gas-phase reaction Hf(OMe)3(OtBu) → Hf(OH)(OMe)3 + Me2C=CH2 by r2SCAN-D4//PBE0-D3(BJ) (remark: not checked against measurements) -> molar enthalpy of reaction, Δ_rH_m, at 298 K 72.2 kJ mol⁻¹
short-circuited Ag/KNbO₃/Ag heterostructure (tetragonal P4mm film, all layers (001)-oriented), 17 cation planes thick, ending in KO, fcc Ag strained to fit the film, abrupt single-domain model by r2SCAN+rVV10 (remark: the same calculation in HSE06 missed its lab check; sensitive to the k-mesh; carriers spilled into the film in r2SCAN+rVV10, so barriers and fields reflect a pinned band edge, not the interface) -> electron Schottky barrier height with polarization pointing away from the interface 2.07 eV, electron barrier height for polarization directed toward the interface 1.18 eV, depth of the valence-band maximum below the electrode Fermi level (P away from the interface) -0.10 eV, p-type Schottky barrier with polarisation pointing towards the interface 0.79 eV
Ge in Fd-3m, Ge-site Ni impurity at the 90-degree Shockley partial dislocation, Burgers vector 1/6⟨112⟩, line along ⟨110⟩, glide plane (111), core structure: glide set, with the double-period reconstruction, one defect per 16.1 Å of line by r2SCAN -> shortest interatomic distance to Ni at the core in charge state -2 2.24 Å, Löwdin Q(Ni), core site, charge state -2 0.54 e, distance r from the core center, most stable site, charge state -2 1.0 Å, excess Voronoi cell volume in the defect-free core at its preferred segregation site (charge state -2) 2.6 %
the aqueous equilibrium [BaF(H2O)7]⁺ + H2O ⇌ [BaF(OH)(H2O)7] + H⁺ by ωB97M-V/SMD//B3LYP-D4 with no outer waters and a literature proton hydration energy (remark: this method missed its lab check; the method's mean absolute error on like measurements is 4.1 log units) -> acid dissociation constant (pKa) at 25 °C 18.7, standard free energy of reaction (ΔG°_r, 25 °C) 107.0 kJ mol⁻¹
loss of one H atom from adsorbed CH₃C(CH)C(CH₃)CHO to the Ru(10-15) surface, leaving CH₃C(C)C(CH₃)CHO* and H* by RPBE//rev-vdW-DF2 -> forward activation barrier from the adsorbed reactant 0.06 eV
the gas-phase reaction CH2CHCHCCCH2 → CH2CCCHCCH + H2 by RPBE//PBE0-D3(BJ) (remark: not checked against measurements) -> 298 K enthalpy of reaction 175.7 kJ mol⁻¹
Ca-doped polar orthorhombic HfO₂ (Pca2₁) with Ca on 3.12% of cation sites and charge-compensating vacancies on 1.56% of O sites, (001) film at +1% biaxial strain, one quasi-random Hf31CaO63 cell, uniform polarization reversal with oxygen crossing the cation planes, through Pbcm by PBEsol (remark: the same calculation in r2SCAN+rVV10 missed its lab check; real films switch at far lower fields) -> forward intrinsic coercive field (maximum-slope estimate from the switching path) 18.2 MV/cm, E_c (intrinsic, max. path slope, backward) 18.2 MV/cm
bare W(110), surface W atom (bonded to 10 W, and to C of the adsorbate; level with the adsorbate-free surface's top heavy atom; one of 2 alike) beside the adsorbed product of the step Ru(dmbd)(CO)3 → Ru(dmbd)(CO)2* + CO* (dmbd = 2,3-dimethylbutadiene), coverage 0.88 per nm² by r2SCAN+rVV10 (remark: the product may have lower forms) -> d_min(W–W) 2.65 Å, maximum bond distance r_max(W–W) 3.30 Å, r(W_surf–C_ads) 2.09 Å
anatase polymorph of TiO₂ with 1 Ba and 2 Ta incorporated substitutionally at Ti sites for every 8 formula units, lowest arrangement found, stress-free, space group P2 by r2SCAN+rVV10 (remark: not checked against measurements) -> shortest lattice parameter 3.828 Å, intermediate unit-cell dimension 3.828 Å, longest lattice parameter 10.913 Å, formula-unit volume 39.97 Å^3, greatest distance of any atom from its ideal site 0.93 Å
the gas-phase reaction [Al(vinyl)3]2 → 2 Al(vinyl)3 by a collision-limit estimate on ωB97M(2)//PBE0-D3(BJ) (remark: not checked against measurements) -> upper bound on log10(k∞/s⁻¹) at 200 °C 8.0, upper bound on log10(k∞/s⁻¹) at 300 °C 9.8, upper bound on log10(k∞/s⁻¹) at 400 °C 11.0
the gas-phase dissociation Sb(OMe)⁺ → Sb + OCH3⁺ (rearranged) by ωB97M-V//ωB97X-D3(BJ) (remark: not checked against measurements) -> energy change on dissociation at 0 K 1.94 eV
rutile-phase TiO₂ doped substitutionally with 1 Al in place of Ti and interstitially with 1 H per 8 formula units, lowest arrangement found, (101) film clamped to the lattice of MoO2, space group P1, the ideal rutile cell's axes by r2SCAN+rVV10 (remark: not checked against measurements; for one orientation of the dopants; undoped rutile TiO2 comes out much too soft; includes local shifts around the defects) -> site-averaged Ti polar displacement δ_a 0.009 Å, mean Ti polar displacement along the b axis 0.119 Å, average c-axis polar displacement of titanium atoms 0.047 Å
bare cobalt(0001), HfCl4 adsorbed on a full inhibitor layer of aniline (bound by aniline → C6H6N* + ½ H2; 2.0 per nm²), 1.47 nm² cell by optB88-vdW//r2SCAN+rVV10 (remark: not checked against measurements; the inhibitors move aside, over an unknown barrier) -> ΔE_ads for the molecularly adsorbed state (negative = stable) -1.94 eV
dissociation of adsorbed SiHF₃ into SiHF₂* and F* on Si-terminated Mo₃Si(110) by r2SCAN+rVV10//rev-vdW-DF2 (remark: the same calculation in rev-vdW-DF2 missed its lab check) -> forward activation barrier from the adsorbed reactant 0.90 eV, transition-state energy relative to the gas-phase reactant -0.02 eV
gas-phase ion-pair formation e⁻ + Nb(NtBu)Cl2 → Nb(NtBu)Cl⁺ + Cl⁻ + e⁻ by PBE0-D3(BJ)//ωB97X-D3(BJ) (remark: not checked against measurements) -> thermodynamic threshold (T = 0 K) 8.17 eV
interstitial metal impurity, La, in hydrogenated amorphous Si with 10 at.% H, charge +1, mean over cells by HSE06 on r2SCAN geometries (remark: not checked against measurements; a learned potential made the glass; a saddle is unconfirmed; a lower path may be missing; may be too low, as a lower state was found) -> barrier to diffuse 10 Å from its lowest-energy site 2.71 eV